reaction Ru(cyclo[C(C(CH3)2)CHCHC(CH3)CHCH])(chd)* → Ru(chd)* + cyclo[C(C(CH3)2)CHCHC(CH3)CHCH]* on Ru(10-11), chd: 1,3-cyclohexadiene / harmonic transition-state theory on RPBE//rev-vdW-DF2 (remark: close to its periodic image, so may depend on the cell's size) / log10 of the forward rate constant in s⁻¹ (200 °C) 12.7 / log10 of the forward rate constant in s⁻¹ (300 °C) 12.9 / log10 of the forward rate constant in s⁻¹ (400 °C) 13.0 / log10 of the backward rate constant in s⁻¹ (300 °C, per site at unit coverages) 1.0
the reaction MoN(CO)* → MoN* + CO* on Mo(110) / harmonic transition-state theory on r2SCAN+rVV10//rev-vdW-DF2 (remark: the same calculation in rev-vdW-DF2 missed its lab check on barriers; the saddle is mainly another motion than the bond's breaking) / log10 of the forward rate constant in s⁻¹ (200 °C) 7.1 / log10 of the forward rate constant in s⁻¹ (300 °C) 8.3 / log10 of the forward rate constant in s⁻¹ (400 °C) 8.9 / log10 of the backward rate constant in s⁻¹ (300 °C, per site at unit coverages) 13.0